* ordered Ga<sub>0.625</sub>Al<sub>0.375</sub>P (space group Pm), neutral P<sub>Al</sub> center (site 2 of 3), 32-atom supercell: HSE06 theoretical widest gap near the Fermi level 0.481 eV
* Sc<sub>2</sub>La<sub>5</sub>Mg (space group I4mm): HSE06 (remark: doubtful: it relaxed to a cell whose proportions differ from the given one's by over 8%) density of states within about 0.4 eV of the Fermi level 0.923 states/eV per atom
* ordered In<sub>0.5</sub>Ga<sub>0.5</sub>As<sub>0.875</sub>Sb<sub>0.125</sub> (space group Pm), neutral V<sub>Ga</sub> center (site 1 of 4), 32-atom supercell: r2SCAN theoretical gap between filled and empty levels 0.000 eV
* AlIn<sub>6</sub>P<sub>7</sub> (space group R3m), neutral V<sub>P</sub> center (site 5 of 7), 42-atom supercell: r2SCAN mean outward shift of the defect site's first shell of neighbours -0.011 Å, largest shift of a host atom 0.745 Å
* Cd3ZnSTe3 (space group Amm2), neutral Zn-on-Cd antisite (next to 1 S and 3 Te), 32-atom cell, from the pure elements: PBEsol defect formation energy 0.0 eV
* PtRhMnMg, (110)-cut slab, around 9 angstroms thick, outermost magnesium swapped out for lithium: HISS (remark: doubtful) work function 3.9 eV
* Mg2RhAu4 (space group I4/mmm), neutral Au-on-Mg antisite, 28-atom cell, from the pure elements: PET-OMat-S (machine-learned potential) defect formation energy 1.6 eV
* RbCdSbCl6 (space group P312): PET-OMat-S (machine-learned potential) volume 34 Å³ per atom
* ordered Mg<sub>0.5</sub>Zn<sub>0.5</sub>Se<sub>0.75</sub>Te<sub>0.25</sub> (space group Cm): HSE06 theoretical widest gap near the Fermi level 2.436 eV, theoretical gap between filled and empty levels 2.436 eV
* PdKH (space group Cmcm), (100) face, film 13.6 angstroms in thickness: PBEsol electron affinity 2.7 eV
* CuY<sub>2</sub>Ca (space group P4/mmm), (110) face, film 4.9 angstroms in thickness: HSEsol+SOC work function 3.0 eV
* TaAt<sub>4</sub> (space group C2/m), I<sub>At</sub> center (site 3 of 3), site fraction 1/24: HSE06+D3(BJ) theoretical widest gap near the Fermi level 0.796 eV, theoretical gap between filled and empty levels 0.796 eV
* HgRb<sub>2</sub>GeSe<sub>4</sub>, (001)-cut slab, thickness t ≈ 14 Å (ordered-cell indices), Te substitution at the outermost Se sites: PBEsol (remark: doubtful: the cells may differ in a second way, such as a distortion that only some of them made, so their differences needn't come from the stated change) electron affinity 3.7 eV
* Zn2AlTe4 (space group P-42m), Cd substituting for Al, 1 in 4: PBEsol density of states within about 0.4 eV of the Fermi level 0.568 states/eV per atom
* Al<sub>6</sub>ScZrHf<sub>2</sub> (space group C2): PET-OMat-S (machine-learned potential) energy of formation -0.4 eV per atom
* ordered Mg<sub>0.25</sub>Cd<sub>0.75</sub>S<sub>0.5</sub>Se<sub>0.5</sub> (space group R3m): r2SCAN hole mass (harmonic mean over directions) 0.384 m_e
* Rb2KMnF6 (space group I4/m), O substituting for F (4-fold site), 1 in 18: PBEsol substitution energy 1.7 eV
* InNb<sub>2</sub>Hf<sub>2</sub> (space group I4/mmm): PBEsol density of states within about 0.4 eV of the Fermi level 0.870 states/eV per atom
* Au<sub>2</sub>Cs<sub>3</sub>Br (space group P4/mmm), (101) face, film 8.0 angstroms in thickness: r2SCAN+D3(BJ) (remark: doubtful: it includes the strain energy of another functional's geometry) surface energy 0.4 J/m²
* scandium digermanide (ScGe<sub>2</sub>) (space group C2/c), Zr<sub>Sc</sub> center, site fraction 1/10: PBEsol substitution energy -0.2 eV
* TaHf<sub>2</sub>Se<sub>6</sub>, neutral V<sub>Se</sub> center in a sheet, relative to the pure elements, supercell of 36 atoms: vdW-DF2 (remark: doubtful: it includes the strain energy of another functional's geometry) defect formation energy 2.4 eV
* Ag4TeSeS4 (space group Cm): PET-OMat-S (machine-learned potential) (remark: doubtful: the cell and its end members may not have kept one structure) energy of mixing from Ag4TeSe5 and Ag4TeS5 in the I4/m structure 1.957 meV/atom
* AlGa<sub>2</sub>Pd<sub>4</sub>Ca (space group R-3m): PBEsol (remark: without LO-TO splitting) top optical phonon 382 cm⁻¹
* ordered Rb<sub>0.5</sub>K<sub>2.5</sub>P (space group P3m1): HSE06 theoretical widest gap near the Fermi level 0.783 eV, theoretical gap between filled and empty levels 0.783 eV
* TaHfSe<sub>2</sub>Te<sub>2</sub> (space group P2/m), 2D form, 2-layer slab: HSEsol theoretical band gap 0.0 eV
* CoSrNa<sub>2</sub>O<sub>4</sub> (space group I-4): PET-OMat-S+D3(BJ) (machine-learned potential) lowest optical phonon at the zone centre (negative if imaginary) 112.2 cm⁻¹
* YNiIn (space group P31m), Ti substituting for Y, 1 in 9: r2SCAN density of states within about 0.4 eV of the Fermi level 0.662 states/eV per atom
* ordered Sn<sub>0.125</sub>Si<sub>0.375</sub>Ge<sub>0.5</sub> (space group Fmm2), neutral V<sub>Sn</sub> center, 32-atom supercell: PBEsol theoretical gap between filled and empty levels 0.000 eV
* YPdSn (space group P31m), neutral Sn-on-Pd antisite (next to 3 Sn and 6 Y), 27-atom cell: r2SCAN density of states within about 0.4 eV of the Fermi level 0.376 states/eV per atom
* ordered Mg<sub>0.5</sub>Zn<sub>0.5</sub>S<sub>0.25</sub>Te<sub>0.75</sub> (space group Pm): r2SCAN lattice constant a 7.016 Å, lattice constant b 4.312 Å, lattice constant c 7.520 Å
* InFeTi<sub>2</sub> (space group P-1): PBEsol volume 16 Å³ per atom
* HfCuAl5 (space group P4/mmm), neutral Cu-on-Hf antisite, 28-atom cell: r2SCAN mean outward shift of the defect site's first shell of neighbours -0.092 Å, largest shift of a host atom 0.117 Å